| crystal | system | theory | remark | atoms-in-molecules (AIM) charge on the Al undergoing attack [e] | q$_{Bader}$(leaving O) [e] | net Bader charge on the reacting molecule's O [e] | Bader charge on the transferred H atom [e] |
|---|---|---|---|---|---|---|---|
| LaAlO$_3$ (amorphous) | reaction Al-O + H2O → Al-OH + H-O of one molecule with one Al-O bond, at one 1.73 Å bond picked as typical, with the attacked Al bonded to 4 O, and the leaving O to 2 Al and 2 La at angles of 84°, 118° and 131° to the bond, with the molecule beside it, before it reacts | r²SCAN+rVV10 | a learned potential made the glass; other bonds change too | 2.46 | -1.61 | -1.37 | 0.64 |